DFT-PBEsol gives BaInFeF6 (space group P3m1, trigonal) a theoretical VBM–CBM gap of 0.53 eV.
DFT-HSE06 gives Cs2SiS3 (space group C2/m, monoclinic) (-0.75% uniaxial strain parallel to [010]) a theoretical VBM–CBM gap of 4.04 eV.
DFT-HSE06 gives Ga2AlP2As (space group Imm2, orthorhombic) (under biaxial strain of +3% in the (010) plane, other dimensions fixed) a theoretical VBM–CBM gap of 2.05 eV.
PBEsol+D3 gives elemental bismuth (space group I4/mmm, tetragonal) a theoretical VBM–CBM gap of 0.00 eV. Experiment gives Bi (phase not stated) a band gap of 0.8 eV (monolayer, planar honeycomb bonded to SiC(0001), topologically nontrivial gap).